DFT results

Crystal & Space group & Case & Theory & Remark & Result \\
\hline
orthorhombic Mo2TaTiSi8 & C222, no. 21 & neutral H_i defect, supercell size: 24 atoms & AM05 & - & N(E) within ~0.4 eV of E_F 0.368 states/eV per atom \\
ZrSnTe4 & P2/m & neutral Te-on-Sn antisite, 24-atom cell & PBE+D3(BJ) & - & N(E) within ~0.4 eV of E_F 0.481 states/eV per atom \\
trigonal GeSi9C2 & P3m1, no. 156 & As_Si defect (site 2 of 9), doped with 2.78% arsenic & GGA-PBE & - & N(E) within ~0.4 eV of E_F 0.120 states/eV per atom \\
monoclinic AlAgSb4O12 & P2/m, no. 10 & neutral Va_Sb defect (site 1 of 2), supercell size: 36 atoms & r²SCAN & doubtful & N(E) within ~0.4 eV of E_F 0.358 states/eV per atom \\
C49 TiSi2 & Cmcm & neutral Si vacancy (8-fold site), 30-atom cell & GGA-PBEsol & - & N(E) within ~0.4 eV of E_F 0.332 states/eV per atom \\
rhombohedral NdLaH6 & R-3m, no. 166 & Sr_Nd defect, 1/4 substitution & LDA & - & N(E) within ~0.4 eV of E_F 0.626 states/eV per atom; spin polarization near E_F 94.34 %; total magnetization of the cell 8.952 μB; maximum local spin moment 2.861 μB \\
monoclinic InAl2B3Sb3As3 & Cm, no. 8 & - & AM05 & - & N(E) within ~0.4 eV of E_F 0.121 states/eV per atom \\
trigonal MoSi3C4 & P3m1, no. 156 & neutral Va_Mo defect, supercell size: 32 atoms & GFN1-xTB (tight binding) & doubtful: the average over energy may be far from the value at the Fermi level itself, and can even change the other way & N(E) within ~0.4 eV of E_F 0.288 states/eV per atom \\